First-principles data

At the B3LYP level, EuBiW₂O₉ (Pnma, #62) shows a calculated band gap of 2.66 eV.